Computed values

1. solution-phase reaction SiF3(NHBH2) + HF → BH2(NH2) + SiF4 (solvent: water), undissociated species, c = 1 mol/L, pure H2O as implicit solvent only: ωB97M-V/SMD//B3LYP-D4 (remark: checked against only a few measurements; the continuum hydrates HF too weakly) Gibbs energy of reaction at 25 °C -66.9 kJ/mol, electronic energy of reaction -65.3 kJ/mol
2. solution-phase reaction HF + Ti(OH)3(OSiF3) → SiF4 + Ti(OH)4 (solvent: water), undissociated species, c = 1 mol/L, pure H2O as implicit solvent only: DLPNO-CCSD(T)/CBS//B3LYP-D4 plus ωB97M-V/SMD solvation (remark: checked against only a few measurements; the continuum hydrates HF too weakly) Gibbs energy of reaction at 25 °C 4.2 kJ/mol
3. reaction HCl + Sc(OH)2(NHScF(OH)(H2O))(H2O) → Sc(OH)2(NH2)(H2O) + ScFCl(OH)(H2O) in water, undissociated species, c = 1 mol/L, pure H2O as implicit solvent only: r2SCAN-D4/SMD//B3LYP-D4 (remark: checked against only a few measurements) Gibbs energy of reaction at 25 °C -112.1 kJ/mol
4. the aqueous reaction H15FSi10 (SMILES F[SiH]1[SiH]2[SiH2][SiH]3[SiH2][SiH]([SiH2]2)[SiH2][SiH]1[SiH2]3) + S(O)2(OH)(OOH) → H15FOSi10 (SMILES F[SiH]1O[SiH]2[SiH2][SiH]3[SiH2][SiH]([SiH2]2)[SiH2][SiH]1[SiH2]3) + H2SO4, undissociated molecules at 1 mol/L in pure water, no explicit solvent: DLPNO-CCSD(T)/CBS//B3LYP-D4 plus ωB97M-V/SMD solvation (remark: checked against only a few measurements) Gibbs energy of reaction at 25 °C -525.8 kJ/mol
5. solution-phase reaction HCl + HfF3(NH2) → NH3 + HfF3Cl (solvent: water), undissociated species, c = 1 mol/L, pure H2O as implicit solvent only: LC-ωPBE-D3(BJ)/SMD//B3LYP-D4 (remark: checked against only a few measurements) Gibbs energy of reaction at 25 °C -84.2 kJ/mol
6. conversion of H3PO4 and Al(OH)2(AsH2)(H2O) to P(O)(OH)2(OAl(OH)2(H2O)) and AsH3 in aqueous medium, undissociated species, c = 1 mol/L, pure H2O as implicit solvent only: ωB97M-V/SMD//B3LYP-D4 (remark: checked against only a few measurements) Gibbs energy of reaction at 25 °C -123.5 kJ/mol, electronic energy of reaction -130.4 kJ/mol
7. solution-phase reaction H2O2 + Hf(OH)3(OHfF3) → HfF3(OOH) + Hf(OH)4 (solvent: water), undissociated species, c = 1 mol/L, pure H2O as implicit solvent only: PBE0-D3(BJ)/SMD//B3LYP-D4 (remark: checked against only a few measurements) Gibbs energy of reaction at 25 °C 15.4 kJ/mol
8. solution-phase reaction H2O + Ti(OH)3(NHTiF3) → Ti(OH)3(NH2) + TiF3(OH) (solvent: water), undissociated species, c = 1 mol/L, pure H2O as implicit solvent only: ωB97M-V/SMD//B3LYP-D4 (remark: checked against only a few measurements) Gibbs energy of reaction at 25 °C -84.0 kJ/mol, electronic energy of reaction -76.5 kJ/mol